Calculated properties

compound	case	method	remark	log₁₀[P/(mol m⁻¹ s⁻¹ Pa⁻¹)] for the dilute gas at 25 °C, 5-cell median	log₁₀[P/(mol m⁻¹ s⁻¹ Pa⁻¹)] for the dilute gas at 200 °C, 5-cell median	log₁₀[P/(mol m⁻¹ s⁻¹ Pa⁻¹)] for the dilute gas at 400 °C, 5-cell median	log₁₀[P/(mol m⁻¹ s⁻¹ Pa⁻¹)] for the dilute gas at 900 °C, 5-cell median
low-density SiO2 glass	one triplet O2 molecule	transition-state theory on PBE0-D3(BJ) on r2SCAN+rVV10 geometries	not checked against measurements; the glass is a bond-switching model; the search can miss sites where the gas takes an electron or reacts; uncertain by an order of magnitude or more; a real film may be far more permeable; in some cells the top is approximate, as no saddle converged, or what the saddle joins is unconfirmed	-11.3	-11.9	-12.1	-12.2